According to rev-vdW-DF2, Ti5Hg3Br10 (No. 11) has a computed VBM–CBM gap of 0.09 eV.

According to HSE06+D3, Al4GaInTe6 (No. 8) has a computed VBM–CBM gap of 1.06 eV.

At the DFT-HSE06 level, Pt4Br7F9 (No. 3) shows a computed VBM–CBM gap of 2.20 eV.

According to evGW0, Zn2Cu3SbO6 (No. 12) has a computed VBM–CBM gap of 1.96 eV.

According to DFT-r2SCAN, Co2Ta3Si (No. 227) has a computed VBM–CBM gap of 0.00 eV.

At the DFT-HSE06 level, Cu2Pd3S (No. 213) shows a computed VBM–CBM gap of 0.00 eV.

According to DFT-HSE06, La4Si3O12 (I-43d) has a computed VBM–CBM gap of 6.41 eV.

At the DFT-HSE06 level, WScN3 (No. 161) shows a computed VBM–CBM gap of 2.44 eV.

At the r²SCANh level, Sn7Sr8TeO24 (No. 2) shows a computed VBM–CBM gap of 2.73 eV.

According to DFT-HSE06, GaRu3As2 (No. 19) has a computed VBM–CBM gap of 0.00 eV.

According to DFT-r2SCAN, Ga2CoN3 (No. 115) has a computed VBM–CBM gap of 0.00 eV.

At the HSE06 with spin-orbit coupling level, Hg2SnSiP4 (I-4) shows a computed VBM–CBM gap of 1.16 eV.

At the r²SCAN+rVV10 level, CdHgCuTe3 (No. 12) shows a computed VBM–CBM gap of 0.00 eV.

According to DFT-r2SCAN, CaBe2N2 (I4/mcm) has a computed VBM–CBM gap of 2.01 eV.

According to r²SCAN0, Mg16Ca7GeF48 (No. 5) has a computed VBM–CBM gap of 7.69 eV.

At the r²SCAN+rVV10 level, TaS3 (P21/m) shows a computed VBM–CBM gap of 0.00 eV. In experiments on TaS3 (orthorhombic, C2221), the band gap is 0.14 eV (Peierls (CDW) gap, low-temperature state below 215 K, resistivity vs temperature).

At the DFT-r2SCAN level, TaSiAs (No. 129) shows a computed VBM–CBM gap of 0.00 eV.

At the r²SCAN+rVV10 level, La3InTe2 (Immm) shows a computed VBM–CBM gap of 0.00 eV.

At the DFT-r2SCAN level, Hf4MnOs2Ir (P4/mmm) shows a computed VBM–CBM gap of 0.00 eV.

At the DD-r²SCANH with spin-orbit coupling level, ZnP6ON10 (No. 12) shows a computed VBM–CBM gap of 6.29 eV.

At the DFT-r2SCAN level, Ni4PbCa9Li2Si8O32 (No. 1) shows a computed VBM–CBM gap of 1.30 eV.

According to r²SCANh, Ag47SbS24 (No. 38) has a computed VBM–CBM gap of 1.16 eV.

According to DFT-r2SCAN, NbFeAl2 (Pbam) has a computed VBM–CBM gap of 0.00 eV.

According to DFT-HSE06, NiCa16S15 (No. 229) has a computed VBM–CBM gap of 2.40 eV.